Calculated properties

We ran r2SCAN+rVV10 on AgCdInSe3 (Cm) and found that its 4d-projected electron count per Ag site in the occupied bands is 9.8, its centre of gravity of the occupied Ag 4d states with respect to the top of the valence band is -3.31 eV, its 4d-projected electron count per Cd site in the occupied bands is 10, its centre of gravity of the occupied Cd 4d states with respect to the top of the valence band is -8.57 eV, its 5s-projected electron count per In site in the occupied bands is 1.0 and its centre of gravity of the occupied In 5s states with respect to the top of the valence band is -6.63 eV. When Zr2PdCu (Amm2) is calculated with DFT-r2SCAN, the 4d-projected electron count per Zr site in the occupied bands is 3.0, the mean energy of the filled zirconium 4d states measured from the Fermi level is -2.09 eV, the 4d-projected electron count per Pd site in the occupied bands is 9.1, the mean energy of the filled palladium 4d states measured from the Fermi level is -4.16 eV, the 3d-projected electron count per Cu site in the occupied bands is 9.6 and the mean energy of the filled copper 3d states measured from the Fermi level is -3.54 eV. We ran DFT-r2SCAN on CoRh4Zn2Ge (P4/mmm) and found that its 3d-projected electron count per Co site in the occupied bands is 7.5, its mean energy of the filled cobalt 3d states measured from the Fermi level is -3.09 eV, its 4d-projected electron count per Rh site in the occupied bands is 8.6, its mean energy of the filled rhodium 4d states measured from the Fermi level is -2.69 eV, its 3d-projected electron count per Zn site in the occupied bands is 10 and its mean energy of the filled zinc 3d states measured from the Fermi level is -7.29 eV. When SbAs3Se6 (P21/m) is calculated with r2SCAN+rVV10, the 5s-projected electron count per Sb site in the occupied bands is 1.9, the centre of gravity of the occupied Sb 5s states with respect to the top of the valence band is -8.62 eV, the 5p-projected electron count per Sb site in the occupied bands is 2.5, the 4s-projected electron count per As site in the occupied bands is 1.9, the centre of gravity of the occupied As 4s states with respect to the top of the valence band is -10.35 eV and the 4p-projected electron count per As site in the occupied bands is 2.7. We ran DFT-r2SCAN on Pd2CuAg2 (C2/c) and found that its 4d-projected electron count per Pd site in the occupied bands is 9.5, its mean energy of the filled palladium 4d states measured from the Fermi level is -2.28 eV, its 3d-projected electron count per Cu site in the occupied bands is 9.8, its mean energy of the filled copper 3d states measured from the Fermi level is -2.12 eV, its 4d-projected electron count per Ag site in the occupied bands is 9.9 and its mean energy of the filled silver 4d states measured from the Fermi level is -4.58 eV. We ran r2SCAN+U on KCe2NbO6 (C2/m) and found that its 4d-projected electron count per Nb site in the occupied bands is 2.6, its centre of gravity of the occupied Nb 4d states with respect to the top of the valence band is -6.10 eV, its 2p-projected electron count per O site in the occupied bands is 4.8 and its centre of gravity of the occupied O 2p states with respect to the top of the valence band is -4.59 eV. When LaCoGe (P4/nmm) is calculated with DFT-r2SCAN, the 5d-projected electron count per La site in the occupied bands is 2.3, the mean energy of the filled lanthanum 5d states measured from the Fermi level is -2.07 eV, the 4f-projected electron count per La site in the occupied bands is 0.2, the mean energy of the filled lanthanum 4f states measured from the Fermi level is -1.59 eV, the 3d-projected electron count per Co site in the occupied bands is 7.8 and the mean energy of the filled cobalt 3d states measured from the Fermi level is -2.03 eV. When BaAg2MgV2O8 (P-3) is calculated with DFT-r2SCAN, the 2p-projected electron count per O site in the occupied bands is 5.0 and the centre of gravity of the occupied O 2p states with respect to the top of the valence band is -2.83 eV. When K2LiAsS4 (Fddd) is calculated with r2SCAN+rVV10, the 3p-projected electron count per K site in the occupied bands is 6.0, the centre of gravity of the occupied K 3p states with respect to the top of the valence band is -13.34 eV, the 4s-projected electron count per As site in the occupied bands is 1.4, the centre of gravity of the occupied As 4s states with respect to the top of the valence band is -12.85 eV, the 4p-projected electron count per As site in the occupied bands is 2.8 and the 3p-projected electron count per S site in the occupied bands is 4.8. When Ti3Mn4Ge4 (Immm) is calculated with DFT-r2SCAN, the 4p-projected electron count per Ge site in the occupied bands is 3.3 and the mean energy of the filled germanium 4p states measured from the Fermi level is -3.58 eV. When MgRhSn4 (I4/mcm) is calculated with DFT-r2SCAN, the 4d-projected electron count per Rh site in the occupied bands is 8.5, the mean energy of the filled rhodium 4d states measured from the Fermi level is -3.02 eV, the 5s-projected electron count per Sn site in the occupied bands is 1.6, the mean energy of the filled tin 5s states measured from the Fermi level is -7.36 eV, the 5p-projected electron count per Sn site in the occupied bands is 2.6 and the mean energy of the filled tin 5p states measured from the Fermi level is -3.65 eV. When C8H7Br3N2O3 (P-1) is calculated with r2SCAN+rVV10, the 2p-projected electron count per C site in the occupied bands is 2.4, the centre of gravity of the occupied C 2p states with respect to the top of the valence band is -5.77 eV, the 1s-projected electron count per H site in the occupied bands is 0.6, the centre of gravity of the occupied H 1s states with respect to the top of the valence band is -6.67 eV, the 2p-projected electron count per O site in the occupied bands is 4.6 and the centre of gravity of the occupied O 2p states with respect to the top of the valence band is -4.29 eV. We ran DFT-r2SCAN on plutonium (P6_3/mmc) and found that its 6d-projected electron count per Pu site in the occupied bands is 2.1, its mean energy of the filled plutonium 6d states measured from the Fermi level is -1.56 eV, its 5f-projected electron count per Pu site in the occupied bands is 5.3 and its mean energy of the filled plutonium 5f states measured from the Fermi level is -1.04 eV. We ran r2SCAN+rVV10 on C15H11N3O3 (P-1) and found that its 2p-projected electron count per N site in the occupied bands is 2.7 and its centre of gravity of the occupied N 2p states with respect to the top of the valence band is -5.86 eV. We ran DFT-r2SCAN on Yb2In3Ga (P3m1) and found that its 5d-projected electron count per Yb site in the occupied bands is 1.8, its mean energy of the filled ytterbium 5d states measured from the Fermi level is -3.45 eV, its 4f-projected electron count per Yb site in the occupied bands is 13.8, its mean energy of the filled ytterbium 4f states measured from the Fermi level is -0.31 eV, its 5s-projected electron count per In site in the occupied bands is 0.9 and its mean energy of the filled indium 5s states measured from the Fermi level is -6.34 eV. We ran DFT-r2SCAN on BaSrYCu4O8 (Amm2) and found that its 5p-projected electron count per Ba site in the occupied bands is 5.9, its mean energy of the filled barium 5p states measured from the Fermi level is -11.39 eV, its 4d-projected electron count per Y site in the occupied bands is 1.2, its mean energy of the filled yttrium 4d states measured from the Fermi level is -3.88 eV, its 3d-projected electron count per Cu site in the occupied bands is 9.2 and its mean energy of the filled copper 3d states measured from the Fermi level is -2.91 eV. When Pd8InGa2 (C2/m) is calculated with DFT-r2SCAN, the 4d-projected electron count per Pd site in the occupied bands is 9.3, the mean energy of the filled palladium 4d states measured from the Fermi level is -2.81 eV, the 5s-projected electron count per In site in the occupied bands is 1.1, the mean energy of the filled indium 5s states measured from the Fermi level is -6.30 eV, the 5p-projected electron count per In site in the occupied bands is 2.0 and the mean energy of the filled indium 5p states measured from the Fermi level is -3.51 eV. We ran DFT-r2SCAN on Ac4PdO7 (C2/m) and found that its 2p-projected electron count per O site in the occupied bands is 4.7 and its centre of gravity of the occupied O 2p states with respect to the top of the valence band is -1.92 eV. We ran DFT-r2SCAN on TaNi12Ga3 (P4/mmm) and found that its 4p-projected electron count per Ga site in the occupied bands is 2.5 and its mean energy of the filled gallium 4p states measured from the Fermi level is -4.32 eV. When Fe9ZnSi2 (I4/mmm) is calculated with DFT-r2SCAN, the 3d-projected electron count per Fe site in the occupied bands is 6.8, the mean energy of the filled iron 3d states measured from the Fermi level is -2.59 eV, the 3d-projected electron count per Zn site in the occupied bands is 9.9, the mean energy of the filled zinc 3d states measured from the Fermi level is -7.47 eV, the 3p-projected electron count per Si site in the occupied bands is 3.3 and the mean energy of the filled silicon 3p states measured from the Fermi level is -4.70 eV. We ran DFT-r2SCAN on B2 LaMg (Pm-3m) and found that its 5d-projected electron count per La site in the occupied bands is 2.7, its mean energy of the filled lanthanum 5d states measured from the Fermi level is -1.08 eV, its 4f-projected electron count per La site in the occupied bands is 0.1 and its mean energy of the filled lanthanum 4f states measured from the Fermi level is -0.61 eV. We ran DFT-r2SCAN on ordered CaAg2In0.5Ga1.5 (P-4m2) and found that its 4d-projected electron count per Ag site in the occupied bands is 9.7, its mean energy of the filled silver 4d states measured from the Fermi level is -5.32 eV, its 5s-projected electron count per In site in the occupied bands is 1.3, its mean energy of the filled indium 5s states measured from the Fermi level is -5.65 eV, its 5p-projected electron count per In site in the occupied bands is 2.4 and its mean energy of the filled indium 5p states measured from the Fermi level is -2.93 eV. We ran DFT-r2SCAN on CuInZrSe2S (Cmcm) and found that its 4p-projected electron count per Se site in the occupied bands is 4.6, its centre of gravity of the occupied Se 4p states with respect to the top of the valence band is -3.21 eV, its 3p-projected electron count per S site in the occupied bands is 4.7 and its centre of gravity of the occupied S 3p states with respect to the top of the valence band is -4.12 eV. When Tl2CaO4 (Cmcm) is calculated with DFT-r2SCAN, the 6s-projected electron count per Tl site in the occupied bands is 0.8, the centre of gravity of the occupied Tl 6s states with respect to the top of the valence band is -5.35 eV, the 6p-projected electron count per Tl site in the occupied bands is 0.7, the centre of gravity of the occupied Tl 6p states with respect to the top of the valence band is -3.07 eV, the 2p-projected electron count per O site in the occupied bands is 5.0 and the centre of gravity of the occupied O 2p states with respect to the top of the valence band is -2.08 eV.